According to r2SCAN ΔSCF on r2SCAN+rVV10 geometries, a surface Ta atom (bonded to 10 Ta, and to O of the adsorbate; level with the adsorbate-free surface's top heavy atom; one of 2 alike) beside reacted iPrOH (split into C3H7O (on Ta) and H (on Ta)) on bare Ta(110) slab (adsorbed at a surface density of 0.81 × 10¹⁴ per cm²) (remark: other products may be lower) has a Ta 4f7/2 core-level binding energy (CLBE, Fermi-level reference, aligned to one measured peak) of 22.05 eV, a Ta 4f7/2 binding energy shift relative to the substrate peak of 0.48 eV, a ΔBE_initial(Ta 4f7/2) vs. substrate peak of 0.59 eV and a Ta 4f7/2 final-state shift vs. the substrate line of -0.11 eV.